Simulation summary

1. LaNi2Si2 in P4/nmm, neutral lanthanum monovacancy, supercell of 30 atoms: vdW-DF3-opt1 electronic density of states near the Fermi level (within about 0.4 eV) 0.613 states/eV per atom
2. Sc2NiGa in P4/mmm, neutral nickel-on-gallium antisite defect, supercell of 32 atoms: LDA electronic density of states near the Fermi level (within about 0.4 eV) 0.693 states/eV per atom
3. B2 nickel monoaluminide, silver-for-aluminum substitution, 1/16 substitution: r²SCAN-L electronic density of states near the Fermi level (within about 0.4 eV) 0.462 states/eV per atom
4. Sr2IrNi3Sn4 in P-4m2, palladium-for-nickel substitution (4-fold site), 1/12 substitution: PBEsol electronic density of states near the Fermi level (within about 0.4 eV) 0.594 states/eV per atom
5. W2MoAl3N6 in P3m1, neutral tungsten monovacancy (site 1 of 2), supercell of 48 atoms: r²SCAN+rVV10 (remark: doubtful: the cells may differ in a second way, such as a distortion that only some of them made, so their differences needn't come from the stated change) electronic density of states near the Fermi level (within about 0.4 eV) 0.309 states/eV per atom, spin polarization around the Fermi energy -13.59 %, total spin magnetic moment of the cell 1.774 Bohr magnetons, maximum local spin moment 0.329 Bohr magnetons
6. Sc3Pd2In3 in P-62m, lead-for-indium substitution, 1/9 substitution: vdW-DF2 electronic density of states near the Fermi level (within about 0.4 eV) 0.618 states/eV per atom
7. TiAgZnIn in P4mm, cadmium-for-indium substitution, 1/8 substitution: WC electronic density of states near the Fermi level (within about 0.4 eV) 0.615 states/eV per atom
8. Li4IrO5 in I4/m: r2SCAN electronic density of states near the Fermi level (within about 0.4 eV) 0.474 states/eV per atom